Calculated properties

Crystal  Symmetry  System  Method  Remark  VBM depth below vacuum [eV]
Si2CGe (110) surface  Pmc2_1  15.1 Å film  r2SCAN  -  5.1
RbNaLi2O2 (100) surface  Pmn2_1  3.4 Å film  PBEsol  -  2.9
W2MoS4Se2  Cm  freestanding sheet, 1 layer  LDA  doubtful  6.1
Sn2ZrPtS4Se4  -  sheet  r²SCAN+rVV10  -  6.3
ordered In0.5Ga0.5As (11-20) surface  P3m1  4.1 Å film  PBE  -  5.4
Pb3Sn2Se2Te3 (010) surface  Imm2  9.4 Å film  HSE06  -  4.4
In2GaP3 (100) surface  I-4m2  8.2 Å film  PBE+D3  -  5.1
ordered In0.5Al0.5Sb (11-20) surface  R3m  9.0 Å film  PBE  -  4.7